Computed values

Calculations on the reaction SiH2Cl* + H* → SiH2* + HCl(g) (elimination from an adsorbed fragment; the group's Cl leaves with the other site's H, and its Si atom bonds to that site) at two neighbouring atoms of a step's edge (Si-SiH2Cl and Si-H) on stepped (000-1) surface of 4H-SiC (bilayer step height), all other surface sites capped by H (2.62 nm² cell) with transition-state theory on ωB97M-V//r²SCAN+rVV10 with a CCSD(T) cluster correction (remark: not checked against measurements) yield a decadic logarithm of the kinetic constant for passing over the barrier, k in s⁻¹, at 1100 °C of 2.9, a decadic logarithm of the kinetic constant for passing over the barrier, k in s⁻¹, at 1350 °C of 4.6 and a decadic logarithm of the kinetic constant for passing over the barrier, k in s⁻¹, at 1600 °C of 5.8.
With transition-state theory on ωB97M-V//r²SCAN+rVV10, we obtain for the reaction O-H* + Si(nPr)Cl3 → O-Si(nPr)Cl2* + HCl (first ligand exchange) on hydroxylated (101) surface of α-cristobalite SiO2, 4.9 OH nm⁻², all single silanols (1.63 nm² cell) (remark: r2SCAN+rVV10 missed its lab check on barriers; a higher saddle may lie on the way) a common logarithm of the rate constant in s⁻¹ for the adsorbed reactant to cross the barrier at 300 °C of 3.9 and a common logarithm of the rate constant in s⁻¹ for the adsorbed reactant to cross the barrier at 400 °C of 5.0.
Calculations on the reaction AlMe2* → AlMe* + Me* (further dissociation; following AlMe3 → AlMe2* + Me*; the grafted Al is bonded to two O of the surface) on bare amorphous InGaZnO4 (1.16 nm² cell) with transition-state theory on r²SCAN+rVV10 (remark: not checked against measurements; one patch of a glass that a learned potential made) yield a decadic logarithm of the kinetic constant for passing over the barrier, k in s⁻¹, at 100 °C of 8.5, a decadic logarithm of the kinetic constant for passing over the barrier, k in s⁻¹, at 200 °C of 9.4, a decadic logarithm of the kinetic constant for passing over the barrier, k in s⁻¹, at 300 °C of 10.0 and a decadic logarithm of the kinetic constant for passing over the barrier, k in s⁻¹, at 400 °C of 10.4.
With transition-state theory on r²SCAN+rVV10, we obtain for the reaction F* + H* → HF(g) (recombinative desorption) at the two atoms of one dimer (Si-F and Si-H) on H-terminated Si(001)-2×1 (except at the reaction site) (2.36 nm² cell) (remark: this method missed its lab check on barriers; the products lie above the transition state; the saddle may be that of another motion) a barrier-crossing rate constant at 400 °C expressed as log10(k/s⁻¹) of -8.3, a barrier-crossing rate constant at 600 °C expressed as log10(k/s⁻¹) of -3.1, a barrier-crossing rate constant at 800 °C expressed as log10(k/s⁻¹) of 0.1 and a barrier-crossing rate constant at 1000 °C expressed as log10(k/s⁻¹) of 2.3.